{"formula": "bare Ru(0001)", "case": "isopropoxodimethylaluminium adsorbed on a full inhibitor layer of aniline (bound by aniline → C6H6N* + ½ H2; 1.9 per nm²), less one molecule per cell,, 1.57 nm² cell", "xc": "transition-state theory on optB88-vdW//r2SCAN+rVV10", "remark": "not checked against measurements; with estimated vibrations", "Arrhenius activation energy of molecular desorption (250 °C) [eV]": 2.08, "log10 of the rate constant of molecular desorption in s⁻¹ (150 °C)": -5.1, "log10 of the rate constant of molecular desorption in s⁻¹ (250 °C)": -0.4, "log10 of the rate constant of molecular desorption in s⁻¹ (350 °C)": 2.8}
{"formula": "gaseous ZnMe2(thf)", "case": "name: dimethyl(tetrahydrofuran)zinc", "xc": "binary-encounter-Bethe (BEB) theory on Hartree-Fock orbitals with an ωB97M-V threshold", "remark": "not checked against measurements", "electron-impact ionization rate coefficient (Maxwellian electrons, kT = 2 eV) [m³/s]": 4.3e-16, "electron-impact ionization rate coefficient (Maxwellian electrons, kT = 3 eV) [m³/s]": 3.5e-15, "electron-impact ionization rate coefficient (Maxwellian electrons, kT = 5 eV) [m³/s]": 2.3e-14, "electron-impact ionization rate coefficient (Maxwellian electrons, kT = 10 eV) [m³/s]": 1.3e-13}
{"formula": "hydroxylated monoclinic ZrO₂(1̄11) surface (4.5 bridging OH/nm²)", "case": "O atom (in C4H13N2OZr; bonded to H and Zr, and to Zr of the surface) of the adsorbed product of the step O-Zr(NMe2)3* + H2O → O-Zr(NMe2)2(OH)* + HNMe2 (earlier: Zr(NMe2)4 binds at O-H and loses NMe2 as HNMe2), coverage 0.75 per nm²", "xc": "PBEsol ΔSCF on r2SCAN+rVV10 geometries", "remark": "its lab check passed, but had no case like this; the product may have lower forms", "core-level O 1s binding energy (from the vacuum level of the adsorbate-free surface, calibrated to one measured line) [eV]": 536.70, "core-level O 1s binding-energy shift (relative to the substrate's own line) [eV]": 1.87}
{"formula": "unsupported (001) nanosheet of 7 cation layers taken from the θ polymorph of Al₂O₃ (C2/m)", "case": "indexed on a 11.8 × 2.9 × 5.6 Å cell, bare", "xc": "r2SCAN+rVV10", "remark": "not checked against measurements", "surface energy (mean of both faces) [J/m2]": 2.14, "energy relative to the bulk α (corundum, R-3c) phase [meV per cation]": 403.1, "energy of the crystal that it was cut from relative to the bulk α (corundum, R-3c) phase [meV per cation]": 76.9, "magnitude of the difference between its faces' vacuum levels [eV]": 1.77}
{"formula": "attack of HF on Si(OH)₃-OGa(OH)₂(H₂O) (a cluster representing gallium silicate) that breaks the Si–O bond in water", "case": "3 further explicit waters, etchant at 1 mol/L, associative path", "xc": "PBE0-D3(BJ)/SMD//B3LYP-D4", "remark": "this method missed its lab check; includes the metal's uptake of water; the metal may hold too few waters; forms with a further bridge, which can be much lower, were left out", "Gibbs energy of the product complex relative to the separated reactants (25 °C) [kJ/mol]": -17.7}
{"formula": "single Al atom on freestanding h-BN monolayer with a 21.8° tilt grain boundary of pentagon-heptagon (5-7) pairs containing N-N bonds", "case": "at its deepest site", "xc": "r2SCAN+rVV10", "height above the sheet's mid-plane [Å]": 1.75, "Bader charge of Al [e]": 1.67, "Hirshfeld moment of Al [μB]": 0.79, "net spin moment [μB]": 1, "shortest Al-N distance [Å]": 1.79}
{"formula": "ZnInGaO4", "sg": "R3m", "case": "Si on In's site, ordered model, charge +1, no free-carrier scattering, 1e20 defects/cm³, averaged over directions", "xc": "PBEsol (partly with r2SCAN force constants) + T-matrix and Boltzmann transport", "remark": "the same calculation in r2SCAN missed its lab check on dopants that give free carriers; the defect's scattering is probably a little low; the real, disordered material conducts heat much less well", "lattice thermal conductivity at 300 K (free paths limited by boundaries to 20 nm) [W/(m K)]": 4.90, "lattice thermal conductivity at 300 K (free paths limited by boundaries to 100 nm) [W/(m K)]": 8.51, "lattice thermal conductivity at 300 K (free paths limited by boundaries to 1000 nm) [W/(m K)]": 14.4}
{"formula": "(Al, Ta)-codoped t-ZrO₂ (P42/nmc) with dopants on 6.25% and 6.25% of cation sites, respectively", "case": "clamped to the polar phase's (001) plane at -2% biaxial strain, in its own lowest orientation, one quasi-random Zr28Al2Ta2O64 cell", "xc": "r2SCAN", "remark": "not checked against measurements; the tetragonal cell is distorted, and is tetragonal only on average", "shortest edge of the pseudocubic cell [Å]": 4.930, "middle edge of the pseudocubic cell [Å]": 5.130, "longest edge of the pseudocubic cell [Å]": 5.189}
{"formula": "the gas-phase dissociative electron attachment e⁻ + BMeCl2 → BCl2 + CH3⁻", "xc": "ωB97M-V//ωB97X-D3(BJ)", "remark": "not checked against measurements", "thermochemical threshold energy at 0 K [eV]": 4.56}
{"formula": "benzene adsorbed on bare Cu2O(111)", "case": "coverage 0.81 per nm², intact", "xc": "ωB97M-V//r2SCAN+rVV10", "adsorption energy (negative if bound) [eV]": -1.21}
{"formula": "CH₃CH₂CH₂CH₂/Rh(111)", "xc": "optB88-vdW//rev-vdW-DF2", "remark": "the same calculation in rev-vdW-DF2 missed its lab check", "formation energy (against CH4(g) and H2(g)) [eV]": 1.91}
{"formula": "H-terminated Si₀.₇₅Ge₀.₂₅(001)-(2×1) apart from the reaction site, pseudomorphically strained to Si (−1.0%)", "case": "reaction Cl* + H* → HCl(g) (recombinative desorption) at the two atoms of one dimer (Si-Cl and Si-H), 2.36 nm² cell", "xc": "transition-state theory on ωB97M-V//r2SCAN+rVV10 with a CCSD(T) cluster correction", "remark": "r2SCAN+rVV10 missed its lab check on barriers; one random arrangement of the alloy; the products lie above the transition state; the saddle may be that of another motion", "log10 of the rate constant of crossing the barrier in s⁻¹ (400 °C)": -6.2, "log10 of the rate constant of crossing the barrier in s⁻¹ (600 °C)": -1.4, "log10 of the rate constant of crossing the barrier in s⁻¹ (800 °C)": 1.7, "log10 of the rate constant of crossing the barrier in s⁻¹ (1000 °C)": 3.8}
{"formula": "Cl interstitial in amorphous In-Zn-O (In:Zn = 2:1)", "case": "at a site where it rests at charge -1 as a chloride ion, with Cl bonded to Zn at 2.35 Å, In at 2.48 Å, Fermi level at the conduction band minimum, against ½Cl2", "xc": "DD-PBE0", "remark": "a learned potential made the glass; not checked against measurements; one site in one model; includes a lasting rearrangement of the glass", "formation energy (charge -1) [eV]": -0.50}
{"formula": "amorphous indium gallium zinc oxide with an atomic ratio of In:Ga:Zn = 1:3:2", "case": "In atom (bonded to 6 O; 3.35 Å from the defect) at an O vacancy holding one H (charge -1; as H on metal; the missing O was bonded to 2 Ga and 1 Zn; nearest metals Zn at 1.9 Å, Ga at 2.0 Å, Ga at 2.7 Å, Ga at 3.2 Å and In at 3.4 Å)", "xc": "r2SCAN", "remark": "not checked against measurements; a learned potential made the glass; metals trap two of the electrons, and in HSE06 such forms are almost never as stable as charge +1; without the cell's charged background, about 0.2 eV higher per unit of positive charge; with the core hole its sign may differ", "initial-state In 1s binding-energy shift (relative to its element's mean in the defect-free film) [eV]": -0.67, "initial-state In 1s binding-energy shift (relative to the same atom without the defect) [eV]": -0.07}
{"formula": "hydroxylated monoclinic HfO₂ (1̄11) facet with 2.3 terminal OH and 2.3 μ-OH groups per nm²", "case": "F atom (bonded to Mo; F-Mo 1.86 Å) of intact adsorbed MoF6, coverage 0.76 per nm²", "xc": "r2SCAN ΔSCF on r2SCAN+rVV10 geometries", "remark": "its lab check passed, but had no case like this; partly dissociated, with a bond stretched by over 18%", "core-level F 1s binding energy (from the vacuum level of the adsorbate-free surface, calibrated to one measured line) [eV]": 689.69}
{"formula": "Mo(111) with an adlayer of H atoms", "case": "1.2 nm² cell", "xc": "r2SCAN+rVV10//rev-vdW-DF2", "mean formation energy per adsorbate (17.5 per nm², against H2(g)) [eV]": -0.55}
{"formula": "gas-phase reaction Be(NMe2)2 → BeH(NMe2) + MeN=CH2", "xc": "transition-state theory on CCSD(T)//PBE0-D3(BJ)", "remark": "not checked against measurements; the saddle lies below the separated products", "log10 of the high-pressure rate constant in s⁻¹ (200 °C)": -5.4, "log10 of the high-pressure rate constant in s⁻¹ (300 °C)": -2.0, "log10 of the high-pressure rate constant in s⁻¹ (400 °C)": 0.4}
{"formula": "breakup of a free W(OH) molecule into atomic tungsten and OH⁻ on electron capture", "xc": "ωB97M-V//ωB97X-D3(BJ)", "remark": "not checked against measurements; includes a large, rough spin-orbit shift; a ground state's spin is unsure", "thermochemical threshold energy at 0 K [eV]": 2.95}
{"formula": "Ti-site-substituted SrTiO₃ in the perovskite structure (1 C per 8 f.u.)", "case": "stress-free, space group P1, pseudocubic axes a ≤ b ≤ c", "xc": "PBEsol on r2SCAN+rVV10 geometries", "remark": "not checked against measurements", "mean Born effective charge of Sr along a [e]": 2.54, "mean Born effective charge of Sr along b [e]": 2.57, "mean Born effective charge of Sr along c [e]": 2.57, "mean Born effective charge of Ti along a [e]": 6.28, "mean Born effective charge of Ti along b [e]": 6.29, "mean Born effective charge of Ti along c [e]": 6.23}
{"formula": "gaseous Ru(dmae)", "case": "name: (2-dimethylaminoethoxo)ruthenium", "xc": "ωB97X-D3(BJ)", "remark": "a ground state's spin is unsure", "zero-point energy [eV]": 3.976}
{"formula": "HCl-mediated In–Sb bond scission in the InSb model cluster In(OH)₂(H₂O)-SbH₂ in water", "case": "3 further explicit waters, etchant at 1 mol/L, its parts already together, a path on which the metal first binds the new group", "xc": "B3LYP-D4/C-PCM", "remark": "this method missed its lab check; the metal has fewer neighbors than in many solids, so may react far more easily than its film; the metal may hold too few waters; ωB97M-V's barriers on metals are below measured ones", "Gibbs energy rise at 25 °C (between the two points that set ωB97M-V's barrier) [kJ/mol]": 135.4}
{"formula": "amorphous SiO2 with 4.1 OH per nm²", "case": "reaction [C4H7O2]* + Hf(NMe2)4 → NMe2* + [C4H7O2]Hf(NMe2)3 (Hf(NMe2)4 = tetrakis(dimethylamido)hafnium) at a full inhibitor layer of butanoic acid (bound by nPrCOOH + OH* → C4H7O2* + H2O; 3.4 per nm²), 1.45 nm² cell", "xc": "ωB97M-V//r2SCAN+rVV10", "remark": "not checked against measurements; one patch of a glass that a learned potential made; the separated products may be too high; the slab has a lower form", "reaction energy (from the separated reactants to the separated products) [eV]": -0.34}
{"formula": "rutile TiO₂", "case": "(111) film at 0% biaxial strain, space group P42/mnm, the ideal rutile cell's axes a ≤ b", "xc": "LDA", "remark": "the same calculation in PBEsol on the r2SCAN+rVV10 structure missed its lab check", "optical permittivity along a": 7.44, "optical permittivity along b": 7.44, "optical permittivity along c": 8.87}
{"formula": "Lu3Ni2Ge3", "sg": "Cmcm", "case": "r2SCAN structure, axes a < b < c", "xc": "r2SCAN + Boltzmann transport with a constant mean free path", "remark": "this method missed its lab check; so anisotropic that a polycrystal's value can lie far from the mean", "ordinary weak-field Hall coefficient at 295 K (negative if electron-like) (field along a) [×10⁻¹⁰ m³/C]": -2.92, "ordinary weak-field Hall coefficient at 295 K (negative if electron-like) (field along b) [×10⁻¹⁰ m³/C]": 8.57, "ordinary weak-field Hall coefficient at 295 K (negative if electron-like) (field along c) [×10⁻¹⁰ m³/C]": 9.38, "ordinary weak-field Hall coefficient at 295 K (negative if electron-like) (averaged over directions) [×10⁻¹⁰ m³/C]": 5.01}